Calculated properties

According to DFT-PBE, a sheet of MoS2 (+0.5% uniaxial strain along a shortest lattice vector) (remark: doubtful) has a reciprocal of the direction-averaged inverse hole effective mass of 2.880 m_0.